{"formula": "Ti2CaSrO6", "sg": "Cmmm", "case": "-1% biaxial strain in the (001) plane", "xc": "r2SCAN meta-GGA", "volume [Å³/atom]": 11.5}
{"formula": "Cd2Ni9Y", "sg": "P6_3/mmc", "xc": "DFT (PBE)", "magnetic moment [μB/atom]": 0.26}